Formula	System	Theory	Remark	min E_seg vs. substitutional solute in bulk Mo (E_seg < 0: segregation favored) [eV]
Zn at the Σ19 (116)[1-10] symmetric tilt grain boundary in bcc Mo	one solute atom per 0.61 nm²	r2SCAN	this method missed its lab check	-1.02